Calculated properties

1. (010) orthorhombic zinc germanium dinitride surface, 16.0 Å film: SevenNet-l3i5+D3(BJ) (machine-learned potential) E_surf 2.1 J m-2
2. SbVO4 (space group P21/c), (001) surface, 5.2 Å film: DFT (PBEsol) (remark: not the ground state) E_surf 0.1 J m-2
3. CaRhNiSi2 (space group I-4m2), (100) surface, 4.0 Å film: DFT (r2SCAN) E_surf 1.6 J m-2
4. (010) HfZr3S6 surface (space group C2/m), 10.7 Å film: SevenNet-l3i5 (machine-learned potential) E_surf 0.5 J m-2
5. (100) Ba2Sr6Ca surface (space group C2/m), 18.7 Å film: DFT (PBEsol) E_surf 0.5 J m-2
6. (001) SrMgZn surface (space group P4/nmm), 8.0 Å film: DFT (r2SCAN) E_surf 0.4 J m-2
7. Cd2HgO3 (space group Imm2), (010) surface, 10.8 Å film: DFT (PBEsol) E_surf 0.8 J m-2
8. (100) W2NiP3 surface (space group C2/m), 6.1 Å film: DFT (PBEsol) E_surf 2.6 J m-2
9. (100) ScB4 surface (space group P4/mbm), 10.4 Å film: DFT (r2SCAN) E_surf 2.6 J m-2
10. (110) MgY2Sc surface (space group P4mm), 12.4 Å film: SCAN+rVV10 (remark: doubtful: it includes the strain energy of another functional's geometry) E_surf 1.1 J m-2
11. (100) Au3In4Sn2 surface (space group I-4m2), 4.6 Å film: r2SCAN+SOC (remark: doubtful: it includes the strain energy of another functional's geometry) E_surf 0.6 J m-2
12. (001) AuAlS2 surface (space group C2/c), 5.8 Å film: DFT (PBEsol) E_surf 0.3 J m-2